Calculated properties

Mg2SiO4 [Cmc21], Sb substituting for Si, 1 in 6 by DFT (LDA) (remark: doubtful: the moment doesn't fit the electron count, so bands are partly filled on this k-mesh) => total spin moment m$_s$ of the cell 0.889 μ_B, maximum local spin moment 0.208 μ_B
V5Mo3 [P4/mmm], (110) surface, 6.4 Å film by MACE-MPA-0 (machine-learned potential) => specific surface energy 2.65 J m-2
Li2MnBr4 [Cmmm], Cd substituting for Li, 1 in 8 by DFT (r2SCAN) (remark: doubtful) => total spin moment m$_s$ of the cell 19 μ_B
kesterite Cu$_2$ZnSnSe$_4$ [I$\bar{4}$], nickel substitutional on copper (site 1 of 2), substituted fraction x = 1/8 by DFT (r2SCAN) => a 5.719 Å, cell parameter along the c axis 11.30 Å, average nearest-neighbor distance at the 4-coordinate dopant site 2.377 Å, volume change per atom -0.065 %
Sr2O5I [C2], (001) surface, 16.9 Å film by vdW-DF2 => vacuum work function 3.55 eV
BaSr$_2$Y$_3$Ag$_3$In$_3$ [Imm2] by PET-OMAD-S (machine-learned potential) => K$_0$ 43 GPa
Ca$_2$CuNiSi$_4$ [Imm2] by DFT-PBEsol => formation enthalpy -0.48 eV per atom
Ca$_6$Sn$_2$NF [Fm$\bar{3}$m] by DFT (LDA) => calculated VBM–CBM gap 0.00 eV
RuCu$_3$Al$_8$ [C222], neutral ruthenium-on-copper antisite defect (site 1 of 3), 36-atom cell, μ$_i$ = μ$_i$(pure element) by DFT (r2SCAN) => energy of formation -0.03 eV
TiMnAl$_2$(1 1 0) surface [P4/mmm], d$_{slab}$ = 7.8 Å by SOGGA (remark: doubtful: it includes the strain energy of another functional's geometry) => specific surface energy 2.09 J m-2
YScO$_4$ [Cm], calcium substitutional on yttrium, substituted fraction x = 1/4 by DFT-PBEsol => a 6.620 Å, unit-cell edge length b 3.521 Å, cell parameter along the c axis 6.011 Å, average nearest-neighbor distance at the 7-coordinate dopant site 2.339 Å, volume change per atom 0.785 %
BaPt3 [C2/m], La substituting for Ba (20-fold site), 1 in 9 by hybrid DFT (HSE06) => DOS near E$_F$ (about ±0.4 eV) 0.451 states/eV per atom